Calculated properties

| crystal | space group | functional | result |
|---|---|---|---|
| Ba3Ca4Sn4 | Immm | r2SCAN | electron mass parallel to the a-axis 0.28 m_0; effective electron mass in the b direction 0.31 m_0; electron effective mass along c 0.94 m_0 |
| Li2Fe(AsO4)(CO3) | P21/m | r2SCAN+U | electron mass parallel to the a-axis 3.4 m_0 |
| K2NbCl6 | P4/mnc | r2SCAN+rVV10 | effective mass of conduction electrons within the a–b plane 3.4 m_0; electron effective mass along c 2.5 m_0 |
| TlRb2As | P2_1/m | r2SCAN+rVV10 | effective mass of electrons at an angle of 14° to the crystallographic a axis 0.35 m_0; effective electron mass in the b direction 0.47 m_0; effective electron mass at 14° to the ab-plane normal 0.87 m_0 |
| CuAg3Na3F8 | C2/m | r2SCAN | electron effective mass along c 6.2 m_0; effective electron mass in the b direction 8.9 m_0 |
| Sn2GeS4 | Cm | r2SCAN+rVV10 | effective electron mass at 13° to the ab-plane normal 0.21 m_0; effective electron mass in the b direction 0.74 m_0; effective mass of electrons at an angle of 13° to the crystallographic a axis 1.4 m_0 |
| Sr2Sc2O5 | C2/m | r2SCAN | conduction-band effective mass 23° off the bc-plane normal 0.73 m_0; electron effective mass along a direction 23° from [001] 0.99 m_0; effective electron mass in the b direction 1.2 m_0 |
| CdSrBaSb2 | Cmc2_1 | r2SCAN+rVV10 | electron mass parallel to the a-axis 0.13 m_0; electron effective mass along c 0.69 m_0; effective electron mass in the b direction 0.90 m_0 |
| PtCs2BrCl5 | I4mm | r2SCAN+rVV10 | effective mass of conduction electrons within the a–b plane 0.93 m_0; electron effective mass along c 0.62 m_0 |
| orthorhombic inverse perovskite Ca3GeO | Pnma | r2SCAN | effective electron mass in the b direction 0.17 m_0; electron mass parallel to the a-axis 0.18 m_0; electron effective mass along c 0.19 m_0 |
| Rh3TeBr7 | P3m1 | r2SCAN+rVV10 | effective mass of conduction electrons within the a–b plane 0.78 m_0; electron effective mass along c 2.5 m_0 |
| PuAuCd2O6 | C2/m | r2SCAN | effective mass of electrons at an angle of 17° to the crystallographic a axis 1.5 m_0; effective electron mass in the b direction 2.1 m_0; effective electron mass at 17° to the ab-plane normal 7.4 m_0 |
| KOsCl2F6 | Pmmn | r2SCAN+rVV10 | effective electron mass in the b direction 26 m_0 |
| Mn2PdO6 | C2/m | r2SCAN+U+rVV10 | effective electron mass in the b direction 1.1 m_0; effective electron mass at 3° to the ab-plane normal 1.5 m_0; effective mass of electrons at an angle of 3° to the crystallographic a axis 8.9 m_0 |
| potassium bromate (KBrO3) | R3m | r2SCAN | effective mass of conduction electrons within the a–b plane 0.80 m_0; electron effective mass along c 0.75 m_0 |
| AgNiF3 | R-3c | r2SCAN+U | effective mass of conduction electrons within the a–b plane 0.46 m_0; electron effective mass along c 0.49 m_0 |
| Cs3B12H12I | R-3m | r2SCAN | effective mass of conduction electrons within the a–b plane 0.40 m_0; electron effective mass along c 0.53 m_0 |
| Ba2AgNi3F12 | C2/m | r2SCAN+U | electron mass parallel to the a-axis 5.9 m_0; effective electron mass in the b direction 20 m_0 |
| CeOSe | P4/nmm | r2SCAN | effective mass of conduction electrons within the a–b plane 9.9 m_0; electron effective mass along c 20 m_0 |
| AlFeMgO4 | P4_122 | r2SCAN+U | effective mass of conduction electrons within the a–b plane 16 m_0 |
| VAlCa2O5 | Cm | r2SCAN+U | electron effective mass along a direction 3° from [001] 2.3 m_0; conduction-band effective mass 3° off the bc-plane normal 2.7 m_0 |
| C20H16CoN6O10 | P-1 | r2SCAN+rVV10 | electron m* at 12° relative to [1−10] 18 m_0 |
| InNiTlF6 | P312 | r2SCAN+U | effective mass of conduction electrons within the a–b plane 0.62 m_0; electron effective mass along c 0.59 m_0 |
| VYRbCl6 | P-31c | r2SCAN+U+rVV10 | effective mass of conduction electrons within the a–b plane 4.3 m_0; electron effective mass along c 30 m_0 |